crystal, case, method, remark, result
near-interface Si dangling bond (three Si–C back bonds) in polar-face 4H-SiC/SiO₂ after O addition, "0.8 Å into the 4H-SiC from interface 1, the Si face, (0001), of 4H-SiC against SiO2", hybrid DFT (HSE06), one site in one model; the passivant also bonds to other atoms; the defect moves or rebonds away from this site, "net spin moment (charge state +1) 0.00 μB; length of the O atom's shortest bond, to C (charge state +1) 1.526 Å; intrinsic atomic orbital (IAO) charge of the O atom (charge state +1) -0.61 e"
missing As atom near the interface of Al₂O₃ on In₀.₅Ga₀.₅As(001) terminated by cations, "1.9 Å into the In0.5Ga0.5As from interface 2, the lower cation-terminated (001) face of In0.5Ga0.5As against Al2O3, at a site bonded to 2 Ga + 2 In", hybrid DFT (HSE06), one site in one model, "net spin moment (charge state 0) 1 μB; shortest distance across the vacancy, Ga-In (charge state 0) 2.72 Å; largest Hirshfeld spin of one atom, on In (charge state 0) 0.37 μB"
(001) silicon with a SiO₂ overlayer, "Si dangling bond (backed by three Si, a model of the Pb1 centre) with Sb in place of the Si near the interface, 0.7 Å into the Si from interface 2", hybrid DFT (HSE06), one site in one model, "net spin moment (charge state 0) 0.00 μB; length of the Sb atom's shortest bond, to Si (charge state 0) 2.571 Å; intrinsic atomic orbital (IAO) charge of the Sb atom (charge state 0) 0.00 e"
"V_O with NH added, near the amorphous HfO₂/amorphous In₂O₃ interface", 0.6 Å into the amorphous In2O3 from interface 1, hybrid DFT (HSE06), one site in one model, net spin moment (charge state 0) 0.00 μB
H at an interstitial site near the interface between the MoS₂ monolayer and its amorphous HfO₂ overlayer, "0.2 Å into the amorphous HfO2 from interface 1, bonded to 1 O at charge +1, bonded to 1 Hf at charge -1", HSE06+D3(BJ), one site in one model, "net spin moment (charge state +1) 0.00 μB; length of the H atom's shortest bond, to O (charge state +1) 0.967 Å; intrinsic atomic orbital (IAO) charge of the H atom (charge state +1) 0.34 e"
an O vacancy with added Cl near the interface of orthorhombic Hf0.5Zr0.5O2(100) on amorphous SiO2, 0.3 Å into the orthorhombic Hf0.5Zr0.5O2 from interface 1, hybrid DFT (HSE06), one site in one model, "net spin moment (charge state +3) 0.00 μB; length of the Cl atom's shortest bond, to O (charge state +3) 1.666 Å; intrinsic atomic orbital (IAO) charge of the Cl atom (charge state +3) 0.39 e"
an O vacancy with added N near the interface of amorphous SiO2 on amorphous InGaZnO4 (model 2), 6.6 Å into the amorphous InGaZnO4 from interface 1, hybrid DFT (HSE06), one site in one model, "net spin moment (charge state +1) 0.00 μB; length of the N atom's shortest bond, to O (charge state +1) 1.459 Å; intrinsic atomic orbital (IAO) charge of the N atom (charge state +1) -0.52 e"
O vacancy near the amorphous HfO₂/amorphous In₃GaZn₂O₈ interface, "3.4 Å into the amorphous HfO2 from interface 2, at a site bonded to 4 Hf", hybrid DFT (HSE06), one site in one model, "net spin moment (charge state +2) 0.00 μB; shortest distance across the vacancy, Hf-Hf (charge state +2) 3.62 Å"